First-principles data

LAK on r2SCAN geometries gives an O atom (bonded to 1 In and 2 Ga; 3.94 Å from the defect) at interstitial H (charge +1; as a hydroxyl; nearest metals Ga at 2.5 Å, Ga at 2.5 Å, Ga at 3.3 Å, Zn at 3.4 Å and Ga at 3.5 Å) in a-In–Ga–Zn–O with cation ratio In:Ga:Zn = 1:3:2 (remark: such values missed their lab check; a learned potential made the glass) a ¹⁷O C_Q of 3.94 MHz. ωB97M-V//ωB97X-D3(BJ) predicts that gaseous IrCp(NCMe) (name: (acetonitrile)(cyclopentadienyl)iridium) has an energy change of the cation on relaxation from the neutral geometry (with rearrangement) of -0.91 eV and an anion relaxation energy (E_relaxed − E_neutral geometry) of -0.30 eV. DD-PBE0 on r2SCAN geometries gives an Rh atom dissolved interstitially in amorphous LaAlO3 (charge 0, mean over cells' lowest sites) (remark: not checked against measurements; a learned potential made the glass) a solution energy with a gas-phase Rh atom as reference of -2.01 eV. r²SCAN predicts that an added O atom (bonded to 4 Ta at 2.04 to 2.10 Å; 3.3 Å into the electrode from the electrode's outer plane) at interstitial O (3.3 Å into the electrode from the electrode's outer plane) in a stack of amorphous SiO2 between TaN(001) electrodes with 4.0 more O per nm² (remark: one small model of the interface; includes a wider rearrangement of the stack) has an oxygen net charge from Bader partitioning of the ground-state density of -1.29 e. LAK on r2SCAN geometries predicts that an O atom (bonded to 2 In and 1 Ga at 1.84 to 2.11 Å) in amorphous oxide of In and Ga in the atomic ratio 2:1 (defect-free, quenched sample 3) (remark: such values missed their lab check; a learned potential made the glass; the sign means little, as η is near 1) has a ¹⁷O C_Q of -3.79 MHz. HSE gives Cl interstitial in 2:3:1 (In:Ga:Zn) amorphous In-Ga-Zn oxide (at a site where it rests at charge -1 as a chloride ion, with Cl bonded to Zn at 2.40 Å, In at 2.50 Å, Fermi level at the conduction band minimum, against ½Cl2) (remark: a learned potential made the glass; not checked against measurements; one site in one model; includes a lasting rearrangement of the glass) a formation energy of the defect in the -1 charge state of -1.91 eV. DLPNO-CCSD(T)/CBS//B3LYP-D4 plus ωB97M-V/SMD solvation predicts that the cleavage of the Si–N bond of the silicon nitride cluster model Si(OH)3-NHSiH3 by HF in aqueous solution (no further explicit waters, etchant at 1 mol/L, associative path) (remark: this method missed its lab check; the change with temperature is unreliable; ωB97M-V's Si-N barriers are far below those from measured etch rates) has a log10 of the pseudo-first-order Eyring rate constant per bond in s⁻¹ at 80 °C and 1 mol/L etchant of 3.0. r2SCAN on HSE06 geometries gives Ta at the Hf position complexed with Al at the Zr position (Ta(Hf)–Al(Zr)) in ordered Hf0.5Zr0.5O2 [No. 7] (polar orthorhombic phase, Hf and Zr in alternate (001) planes, charge +1, spin 1/2, about C1 symmetry, nucleus: Hf with 7 O at 2.01 to 2.32 Å, 2.32 Å from the atom with the most spin) (remark: hardly checked against measurements for such a metal; a lower, rearranged state exists; the isotropic part lacks core polarization) an A_iso(¹⁷⁷Hf) of -10.7 MHz and a ¹⁷⁷Hf anisotropic hyperfine parameter b (A∥ = a + 2b) of -0.18 MHz.